{"compound": "elementary step [CH3][N]1[Si]2[N]([CH3])[C]12[CH3]* → cyclo[C(CH3)N(CH3)SiN(CH3)]* on the Co(0001) surface", "method": "optB88-vdW//rev-vdW-DF2", "remark": "the same calculation in rev-vdW-DF2 missed its lab check; an earlier saddle may be higher; further bonds break past the saddle", "activation energy from the adsorbed reactant [eV]": 0.70}
{"compound": "the reaction SiH4* → SiH3* + H* on Si-terminated CoSi2(111) precovered with 1.3 iPr-amd per nm²", "system": "1.49 nm² cell, iPr-amd: N,N'-diisopropylacetamidinate", "method": "RPBE//rev-vdW-DF2", "remark": "the reactant is unbound in this method, so this means little", "activation energy from the adsorbed reactant [eV]": 1.30}